First-principles data

DFT-PBEsol gives WSnO5 (Amm2) (+2% biaxial strain parallel to (010), zero out-of-plane strain) a mean nearest-neighbor separation of 1.918 angstrom. DFT-PBE gives Ba2SrTi3O9 (Pm) (+1.6% biaxial strain in the (001) plane, other dimensions held) a mean nearest-neighbor separation of 2.063 angstrom, a shortest Sr–X distance (X in the first shell) of 2.642 angstrom and a maximum distance from Sr to its first-shell neighbors of 3.090 angstrom. DFT-PBEsol gives YAgCs2Cl6 (Fm-3m) (in the unit cell of Cs2NaYCl6) a mean nearest-neighbor separation of 2.858 angstrom and an average of the 6 shortest interatomic distances from the Ag site of 2.710 angstrom. DFT-PBE gives Mg4TeSe3 (R3m) (-3% biaxial strain parallel to (0001), zero out-of-plane strain) a mean nearest-neighbor separation of 2.576 angstrom, a shortest Se–X distance (X in the first shell) of 2.555 angstrom and a maximum distance from Se to its first-shell neighbors of 2.568 angstrom. DFT-PBEsol predicts that L12 Ir3Sc (Pm-3m) has a mean nearest-neighbor separation of 2.755 angstrom, a lattice parameter a of 3.895 angstrom and an average of the 12 shortest interatomic distances from the Ir site of 2.755 angstrom. DFT-PBE predicts that Hf2SiN4 (Cc) (in the unit cell of Ge2SiN4) has a mean nearest-neighbor separation of 1.904 angstrom and an average of the 4 shortest interatomic distances from the Hf site of 2.119 angstrom. DFT-PBEsol predicts that BAlN2 (P-4m2) (-1.5% biaxial strain parallel to (001), zero out-of-plane strain) has a mean nearest-neighbor separation of 1.675 angstrom, a shortest B–X distance (X in the first shell) of 1.623 angstrom and a maximum distance from B to its first-shell neighbors of 1.623 angstrom. DFT-r2SCAN gives Zr2Nb4C3 (C2/m) (in the unit cell of Nb4V2C3) a mean nearest-neighbor separation of 2.145 angstrom and an average of the 3 shortest interatomic distances from the Zr site of 2.213 angstrom. DFT-PBEsol predicts that a sheet of GeSc2Te4 has a mean nearest-neighbor separation of 2.862 angstrom, a thickness excluding van der Waals radii of 10.27 angstrom, a lattice parameter a of 4.102 angstrom and an average of the 6 shortest interatomic distances from the Sc site of 2.922 angstrom. DFT-PBE gives HfO2 (I4_1/amd) (in the unit cell of TiO2) a mean nearest-neighbor separation of 1.940 angstrom and an average of the 6 shortest interatomic distances from the Hf site of 1.974 angstrom. DFT-PBE predicts that ZrSi2O6 (C222) (+1.5% shear strain between [001] and [100]) has a mean nearest-neighbor separation of 1.666 angstrom, a shortest Si–X distance (X in the first shell) of 1.626 angstrom and a maximum distance from Si to its first-shell neighbors of 1.633 angstrom. rev-vdW-DF2 gives MoPbSe4 (P3m1) (in the unit cell of SnMoSe4) a mean nearest-neighbor separation of 2.713 angstrom and an average of the 6 shortest interatomic distances from the Pb site of 2.824 angstrom. DFT-PBE predicts that rutile GeO2 (P4_2/mnm) (+3% biaxial strain parallel to (001), zero out-of-plane strain) has a mean nearest-neighbor separation of 1.910 angstrom, a shortest Ge–X distance (X in the first shell) of 1.910 angstrom and a maximum distance from Ge to its first-shell neighbors of 2.029 angstrom. DFT-PBE predicts that CsKTeCl6 (F-43m) (+2% uniaxial strain along [110], other dimensions held) has a mean nearest-neighbor separation of 2.796 angstrom, a shortest Cl–X distance (X in the first shell) of 2.558 angstrom and a maximum distance from Cl to its first-shell neighbors of 2.565 angstrom. DFT-PBEsol predicts that an ultrathin sheet of Sc2PCl2I (-3% in-plane biaxial strain) has a mean nearest-neighbor separation of 2.562 angstrom, a thickness excluding van der Waals radii of 8.960 angstrom, a shortest Cl–X distance (X in the first shell) of 2.495 angstrom and a maximum distance from Cl to its first-shell neighbors of 2.499 angstrom. DFT-PBE gives SiGe (Fm-3m) (on the lattice of SiSn) a mean nearest-neighbor separation of 2.829 angstrom and an average of the 6 shortest interatomic distances from the Ge site of 2.829 angstrom.